DFT results

We ran r²SCAN with HSE06 band edges on H on O's site in α-Al2O3 (R-3c) (remark: the carriers may be the host's own; a charge may not be stable; the host's gap may be too narrow; this method missed its lab check) and found that its ε(0/-1) − E_v is 7.16 eV and its E_c − ε(0/-1) is 0.95 eV.